Simulation summary

Calculations on CaAgTi(PO₄)₃ [R3c, #161] with r2SCAN yield an electron effective mass m* of 3.00 m_e.
Calculations on K₂Mo(BO₃)₂ [P-1, #2] with r2SCAN+U yield an electron effective mass m* of 3.70 m_e.
Calculations on C₈H₁₂Br₂Se [C2/c, #15] with r2SCAN+rVV10 yield an electron effective mass m* of 0.74 m_e.
With r2SCAN, we obtain for LiZrIrSn [F-43m] an electron effective mass m* of 1.90 m_e.
With r2SCAN, we obtain for Cs₂GaH₅ [I4mm, #107] an electron effective mass m* of 0.93 m_e.
With r2SCAN, we obtain for La₇Y₅Nb₄O₂₈ [Pm, #6] an electron effective mass m* of 1.80 m_e.
Calculations on CsB3O3F2(OH)2 [P21/c] with r2SCAN yield an electron effective mass m* of 0.58 m_e.
Calculations on C₅H₇N₂O₃PZn [P2₁/c, #14] with r2SCAN+rVV10 yield an electron effective mass m* of 4.60 m_e.
With r2SCAN, we obtain for AgScSnS₃ [Pnma, #62] an electron effective mass m* of 1.10 m_e.
Calculations on BaCuAlP₂ [Cmme, #67] with r2SCAN yield an electron effective mass m* of 0.33 m_e.
Calculations on KNa₃Au₂P₂ [Pm, #6] with r2SCAN yield an electron effective mass m* of 0.22 m_e.
Calculations on Sr₂MnTaO₆ [C2/m, #12] with r2SCAN+U yield an electron effective mass m* of 1.00 m_e.
With r2SCAN+rVV10, we obtain for Rb₃IrO₂ [Pnnm, #58] an electron effective mass m* of 10.00 m_e.
Calculations on La₂GeO₂S₃ [Pnma, #62] with r2SCAN yield an electron effective mass m* of 1.50 m_e.
Calculations on NaLiCoO₃ [C2/c, #15] with r2SCAN+U yield an electron effective mass m* of 2.70 m_e.
With r2SCAN, we obtain for SmZn₃P₃ [P6₃/mmc, #194] an electron effective mass m* of 0.47 m_e.